Formula	Space group	System	Method	Remark	Result
Cr3Si	Pm-3n, #223	silicon atoms randomly occupying chromium lattice sites, 8% of Cr sites, equivalent to 6.2 per 100 total lattice sites	LDA on PBEsol geometries	-	N(EF) 0.73 states/(eV atom)
Ir	Fm-3m, #225	isolated 3 nm thick (110) slab, 22 ML thick	PBEsol + non-self-consistent spin-orbit coupling on rescaled r2SCAN geometries	-	N(EF) 1.01 states/(eV atom)
RuAl	Pm-3m, #221	isolated [100] nanowire with a diameter of 0.48 nm, made, wire stoichiometry Al2Ru2, 4 atoms in the 1D unit cell	RPBE on rescaled r2SCAN geometries	-	N(EF) 0.881 states/(eV atom)
TiSi2	Cmcm, #63	site-exchange disorder, LRO parameter 0.75, ordered = 1, random = 0	LDA on PBEsol geometries	-	N(EF) 0.43 states/(eV atom); E − E_perfect per atom 0.228 eV atom⁻¹
NiAl	Pm-3m	free-standing 0.43 nm thick (100) film, 3 atomic layers, both faces Al-terminated	PBEsol on rescaled r2SCAN geometries	-	N(EF) 0.581 states/(eV atom)
WC	P-6m2	randomly placed C vacancies, 5.9 per 100 lattice sites, or 12% of the C sites	LDA on PBEsol geometries	-	N(EF) 0.31 states/(eV atom)
RhAl	Pm-3m, #221	O atoms randomly occupying interstitial sites, concentration of 6.1 per 100 host sites	LDA on PBEsol geometries	-	N(EF) 0.25 states/(eV atom)
Ru	P63/mmc, #194	isolated 1.76 nm thick (11-20) slab, 13 ML thick	PBEsol + non-self-consistent spin-orbit coupling on rescaled r2SCAN geometries	functionals differ widely on its moments	N(EF) 1.02 states/(eV atom)